Simulation summary

FeCo4(1 1 0) surface (I4/mmm), 5.3 Å film
functional: GGA-PBE
vacuum work function: 4.59 eV

BiSbTe3, substitutional mercury impurity at the antimony site in a sheet, 1 in 4
functional: PBEsol+D3
remark: doubtful
vacuum work function: 5.04 eV

AlBNSb (R3m), (11-20) surface, 5.1 Å film
functional: DFT-LDA
vacuum work function: 4.58 eV

Ca2SnGe, (010) film, about 9 Å thick (on the ordered crystal's own axes), with Ba for the outermost Ca
functional: GGA-PBEsol
vacuum work function: 2.77 eV

Sc3Al(0001) surface (P6_3/mmc), 5.0 Å film
functional: r²SCAN
vacuum work function: 3.82 eV

InS, substitutional phosphorus impurity at the sulfur site in a sheet, 25% P
functional: r²SCAN
remark: doubtful
vacuum work function: 5.97 eV

BiSbS3, substitutional tin impurity at the bismuth site in a sheet, 1 in 4
functional: GGA-PBEsol
vacuum work function: 5.51 eV

MoP2 (C2/m), (100) surface, 3.7 Å film
functional: GGA-PBE
vacuum work function: 4.60 eV

TaWSe4, neutral tantalum-site vacancy in a sheet, 36-atom cell
functional: GGA-PBE
vacuum work function: 5.26 eV

CuAl4 (C2/m), (001) surface, 5.9 Å film
functional: PBE+D3
vacuum work function: 4.61 eV

SeS(0 0 1) surface (P4/mmm), 13.7 Å film
functional: r²SCAN
vacuum work function: 5.24 eV

Fe2CoPd(1 1 0) surface (P4/mmm), 7.8 Å film
functional: BLYP
vacuum work function: 4.04 eV

Ni2TlS2(1 0 1) surface (I4/mmm), 7.1 Å film
functional: DFT-LDA
vacuum work function: 4.94 eV

L12 AlFe3 (Pm-3m), (111) surface, 10.4 Å film
functional: GGA-PBEsol
vacuum work function: 4.91 eV

PdNiSi2 (P21/m), (001) surface, 17.5 Å film
functional: GGA-PBEsol
vacuum work function: 4.65 eV

VO2(B), (0 0 1) face, 6.2 Å film
functional: r2SCAN+D3(BJ)-ATM
vacuum work function: 4.67 eV
measured: VO2 (P21/c): work function = 4.81 eV

B1 CdO(0 0 1) surface, 7.2 Å film
functional: optB86b-vdW
vacuum work function: 5.19 eV

Ga2S2Te(1 0 0) surface (I4_1md), 10.8 Å film
functional: GGA-PBE
remark: doubtful: the cell's symmetry or starting geometry may have kept it from a lower structure
vacuum work function: 5.44 eV

CGeSi4 (Imm2), (010) surface, 5.4 Å film
functional: GGA-PBEsol
vacuum work function: 5.11 eV

GdEuO2 (R3m), (11-20) surface, 5.7 Å film
functional: GGA-PBE
vacuum work function: 2.56 eV

Au5CuSn6 (P-3m1), (10-10) surface, 3.8 Å film
functional: GGA-PBE
vacuum work function: 4.35 eV

delta′-NbN(10-10) surface, 10.2 Å film
functional: rVV10
vacuum work function: 4.06 eV
measured: NbN (phase not stated): work function = 3.92 eV

WMoSi4 (C2/m), (100) surface, 7.9 Å film
functional: optB88-vdW
vacuum work function: 4.68 eV

Mo3B2(1 0 0) surface (P4/mbm), 12.0 Å film
functional: GGA-PBE
vacuum work function: 4.43 eV